Computed values

With r²SCAN, we obtain for SrInO2(NO2) (#1) a formation energy from the elements of -1.58 eV/atom. With r2SCAN+rVV10, we obtain for ZrTaVO7 (P21/m) a formation energy from the elements of -3.07 eV/atom. With r2SCAN+rVV10, we obtain for ScSiBi4 (#147) a ρ of 8.33 g/cm^3, an energy relative to the most stable decomposition products of 127 meV atom⁻¹, an E_coh per atom of 3.37 eV/atom and a density of states at the Fermi level of 0.31 per eV per atom. Calculations on ZrGe3 (Cmcm) with r²SCAN yield a ρ of 6.99 g/cm^3, an energy relative to the most stable decomposition products of 99 meV atom⁻¹, an E_coh per atom of 4.70 eV/atom and a density of states at the Fermi level of 0.24 per eV per atom. With r²SCAN, we obtain for Mn2VS4 (#74) a formation energy from the elements of -1.07 eV/atom. Calculations on YMgAuO3 (#166) with r²SCAN yield a formation energy from the elements of -2.58 eV/atom. With r2SCAN+U, we obtain for MgMnO2 (#166) a volume of 10.1 Å^3/atom. Calculations on Ba4As2Te (#81) with r2SCAN+rVV10 yield a net magnetic moment μ of 0.00 μ_B/atom. With r²SCAN, we obtain for Mg2MnAl2 (#139) a site magnetic moment (max.) of 3.30 μ_B, a saturation magnetic polarisation Js of 0.45 T, a spin polarization ratio at the Fermi energy (absolute value) of 10 % and an energetic preference for ferromagnetism over the lowest-lying alternative ordering of 27 meV per magnetic atom. With r²SCAN, we obtain for TiGaSn (#139) a formation energy from the elements of -0.28 eV/atom. With r²SCAN, we obtain for Sr5O3 (P4/nmm) a net magnetic moment μ of 0.01 μ_B/atom. With r2SCAN+U, we obtain for Co2O(AsO4) (#15) a net magnetic moment μ of 0.00 μ_B/atom. Calculations on Ru3P4 (C2/m) with r2SCAN+rVV10 yield a volume of 13.9 Å^3/atom. With r²SCAN, we obtain for orthorhombic MgSnN2 (010) a surface energy σ of 1.76 J/m2. Calculations on ZrFe3Si2 (#191) with r²SCAN yield a G-modulus of 100 GPa and a Young's modulus E of 247 GPa. Calculations on Zr3CoZn (#63) with r²SCAN yield a net magnetic moment μ of 0.00 μ_B/atom.